Computed values

* sodium cobalt fluoride (Na5Co3F14) (space group #14): r2SCAN+U effective valence band density of states (300 K) 9.4e+20 cm^-3, energy separation to the next valence band of the same spin 0.00 eV, absolute energy difference between the majority- and minority-spin VBMs 0.13 eV
* ZnVP2O7 (space group P-1): r2SCAN+U effective valence band density of states (300 K) 1.3e+21 cm^-3, energy separation to the next valence band of the same spin 0.00 eV
* cesium actinium neptunium telluride (Cs3Ac2NpTe6) (space group #12): r2SCAN+rVV10 effective valence band density of states (300 K) 2.6e+19 cm^-3, energy separation to the next valence band of the same spin 0.16 eV, absolute energy difference between the majority- and minority-spin VBMs 0.70 eV
* MnV(PO4)2(OH)2 (space group #2): r2SCAN+U effective valence band density of states (300 K) 1.5e+20 cm^-3, energy separation to the next valence band of the same spin 0.65 eV, absolute energy difference between the majority- and minority-spin VBMs 0.75 eV
* neltnerite (CaMn6SiO12): r2SCAN+U effective valence band density of states (300 K) 8.5e+19 cm^-3, energy separation to the next valence band of the same spin 0.00 eV, absolute energy difference between the majority- and minority-spin VBMs 1.22 eV
* strontium nickel rhenium oxide (Sr4NiRe2O12) (space group #166): r2SCAN+U effective valence band density of states (300 K) 8e+20 cm^-3, energy separation to the next valence band of the same spin 0.00 eV, absolute energy difference between the majority- and minority-spin VBMs 0.08 eV
* elpasolite Cs2NaGdBr6: r2SCAN+rVV10 effective valence band density of states (300 K) 4.4e+20 cm^-3, energy separation to the next valence band of the same spin 0.00 eV, absolute energy difference between the majority- and minority-spin VBMs 0.00 eV
* potassium calcium vanadium bromide (KCaVBr6) (space group #15): r2SCAN+U+rVV10 effective valence band density of states (300 K) 3.9e+20 cm^-3, energy separation to the next valence band of the same spin 0.00 eV, absolute energy difference between the majority- and minority-spin VBMs 0.45 eV